Computed values

Formula; Space group; Theory; Result
Zn₃Ba₄F₁₄; P-62m, No. 189; r2SCAN shifted to the HSE06 gap; "static refractive index n(0) 1.52; optical dielectric constant 2.32; refractive index at 589 nm 1.53; zero-frequency electronic birefringence Δn(0) 0.002; optical anisotropy Δn (589 nm) 0.002; Abbe number Vd 93"
Rb₄SiTe₄; P4₂/nmc, No. 137; r2SCAN+rVV10 shifted to the HSE06 gap; "static refractive index n(0) 2.09; optical dielectric constant 4.37; refractive index at 589 nm 2.23; zero-frequency electronic birefringence Δn(0) 0.029; optical anisotropy Δn (589 nm) 0.040; optical absorption edge at 1 μm⁻¹ (direct transitions only) 2.74 eV"
Na3DyBr6; R3; r2SCAN+rVV10 shifted to the HSE06 gap; "static refractive index n(0) 1.75; optical dielectric constant 3.06; refractive index at 589 nm 1.78; zero-frequency electronic birefringence Δn(0) 0.001; optical anisotropy Δn (589 nm) 0.001; Abbe number Vd 32"
VMgLa₂O₆; P2₁/c, No. 14; r2SCAN+U shifted to the HSE06 gap; "static refractive index n(0) 2.12; optical dielectric constant 4.50; refractive index at 589 nm 2.17; zero-frequency electronic birefringence Δn(0) 0.094; optical anisotropy Δn (589 nm) 0.108; Abbe number Vd 29"
VBiSr₂O₆; Cmc2₁, No. 36; r2SCAN shifted to the HSE06 gap; "static refractive index n(0) 1.96; optical dielectric constant 3.86; refractive index at 589 nm 2.02; zero-frequency electronic birefringence Δn(0) 0.106; optical anisotropy Δn (589 nm) 0.119; Abbe number Vd 26"
NaPrS2; R-3m; r2SCAN shifted to the HSE06 gap; "static refractive index n(0) 2.24; optical dielectric constant 5.00; refractive index at 589 nm 2.36; zero-frequency electronic birefringence Δn(0) 0.123; optical anisotropy Δn (589 nm) 0.151; Abbe number Vd 13"
RhBaKO₃; C2/m, No. 12; r2SCAN shifted to the HSE06 gap; "static refractive index n(0) 2.16; optical dielectric constant 4.66; refractive index at 589 nm 2.33; zero-frequency electronic birefringence Δn(0) 0.391; optical anisotropy Δn (589 nm) 0.535; optical absorption edge at 1 μm⁻¹ (direct transitions only) 2.31 eV"
RbNd(CO3)2; C2/c; r2SCAN shifted to the HSE06 gap; "static refractive index n(0) 1.64; optical dielectric constant 2.69; refractive index at 589 nm 1.66; zero-frequency electronic birefringence Δn(0) 0.114; optical anisotropy Δn (589 nm) 0.119; Abbe number Vd 58"